Computed values

MoWNb (P3m1)
functional: rSCAN
density of states within about 0.4 eV of the Fermi level: 0.488 states/eV per atom

SiC (Cmc2_1), point defect In_Si (site 2 of 2), doped with 25% indium and biaxially strained by +2% in the (11-20) plane
functional: PBEsol
calculated gap between filled and empty levels: 0.000 eV

Ni2PtFe (Imma)
functional: BLYP
remark: doubtful: it includes the strain energy of another functional's geometry
formation energy: -0.08 eV/atom

AlGa2In2As5 (Cm)
functional: MACE-MPA-0 (machine-learned potential)
transverse speed of sound in a polycrystal: 2.281 km/s
elastic Debye temperature: 256.7 K

ilmenite-type MgGeO3 (R-3), neutral point defect V_Ge, 40-atom supercell
functional: PBEsol
mean outward shift of the defect site's first shell of neighbours: 0.234 Å
largest shift of a host atom: 0.303 Å

Ti2PbBaO6 (I4mm)
functional: r2SCAN+rVV10
remark: doubtful
electron effective mass: 0.74 m_e

Pd6FeMn (Fm-3m), neutral point defect V_Fe, 32-atom supercell
functional: r2SCAN
density of states within about 0.4 eV of the Fermi level: 0.726 states/eV per atom
spin polarisation near the Fermi level: -36.49 %
net spin moment of the cell: 34.31 μB
largest spin moment on one atom: 4.181 μB

beta-Si3N4, (0001) surface, d_slab = 7.3 Å
functional: PBEsol
electron affinity: 3.92 eV
experimental value: Si3N4 (amorphous): electron affinity 2.1 eV

Rb2SbCl6 (Fm-3m), (111) surface, 17.5 Å film
functional: r2SCAN
work function: 5.30 eV

ordered InP0.5Sb0.5 (P3m1), point defect Si_Sb, +0.5% (0001) epitaxial strain, dopant fraction 1/9
functional: LDA
substitution energy: 0.72 eV

Mo2ZrO8 (P-3m1), 2D sheet, 1-layer slab
functional: MACE-MPA-0+D3(BJ) (machine-learned potential)
cleavage energy: 0.47 J/m2

Sn2Zn3MgO8 (Pm)
functional: MACE-MPA-0 (machine-learned potential)
remark: doubtful: the cell and its end members may not have kept one structure
energy of mixing from Mg2SnO4 and Zn2SnO4 in the Pbam structure: 4.301 meV/atom